DFT results

Formula  Space group  Method  Remark  Top optical phonon [cm-1]
MgK2B4N4H20  I41/a  r2SCAN  has imaginary modes; without LO-TO splitting  3498
CdKSb  P4/nmm  r²SCAN+rVV10  without LO-TO splitting  150
Ta3PrO9  P21/m  r2SCAN  has imaginary modes; without LO-TO splitting  962
In2Sr4N  I41/amd  r2SCAN  has imaginary modes; without LO-TO splitting  353
ZnEuSbF  P4/nmm  r2SCAN  without LO-TO splitting  254
CuC8H16S4Br  I4  r²SCAN+rVV10  has imaginary modes; without LO-TO splitting  3100
NaCN2H  Pbcm  r2SCAN  without LO-TO splitting  3459
Na2CoCl4  Pnma  r²SCAN+U  without LO-TO splitting  321
TiRb2Si3O9  P63/m  r2SCAN  without LO-TO splitting  1168
Al2BiLaO6  Imm2  r2SCAN  without LO-TO splitting  764
Pd3As2O8  P-1  r2SCAN  without LO-TO splitting  866
Ag2MnP2S6  C2/c  r²SCAN+rVV10  without LO-TO splitting  554
RuBiSr2O6  P21/c  r2SCAN  without LO-TO splitting  660
BaFe2P2O7F2  Pmmn  r²SCAN+U  without LO-TO splitting  1142
WNbAgO6  P-31c  r2SCAN  has imaginary modes; without LO-TO splitting  787
C7H7ClCoN2O4  C2/c  r²SCAN+rVV10  without LO-TO splitting  3273
Ti3Cr2La2Ba3O15  Cmmm  r²SCAN+U  has imaginary modes; without LO-TO splitting  756
GaInCa2S5  Cmc21  r2SCAN  without LO-TO splitting  413
Bi2Ge3S6  R3m  r²SCAN+rVV10  without LO-TO splitting  305
Sr3PbF8  I4/mmm  r2SCAN  without LO-TO splitting  350
Ba2Ga2SiO7  P21  r2SCAN  without LO-TO splitting  985
WLaSr2O6  C2/m  r²SCAN+U  without LO-TO splitting  768
ordered Mg0.25Cd0.75S  P-43m  r²SCAN+rVV10  without LO-TO splitting  338
LiClO4·3H2O  P63mc  r²SCAN+rVV10  without LO-TO splitting  3723